compound, space group, case, theory, remark, result
CH5ClNO3PZn, P21/c, -, HSE06, -, high-frequency dielectric constant ε∞ 2.60; index of refraction (n) 1.61; birefringence Δn 0.016; electronic zero-frequency reflectivity R(0) 0.055; high-frequency polarizability α∞ 11.6 Å³ per formula unit
VNiO₄, Cm, -, r2SCAN+U, has imaginary modes; without LO-TO splitting, highest Γ-point phonon frequency 831 cm⁻¹
Rb2MnF4, I4/mmm, -, r2SCAN+U, -, gravimetric heat capacity at constant volume (298 K) 0.535 J/g·K
CrI3, C2/m, at 300 K, r2SCAN+U+rVV10, -, median heat-carrier MFP 27 nm; median group speed of heat-conducting phonon modes 1.5 km s⁻¹; median heat-carrier lifetime 17 ps